Calculated properties

Mg5Ga3 in I4/mcm, No. 140, (411)-oriented surface by r²SCAN => surface energy γ 0.72 J/m^2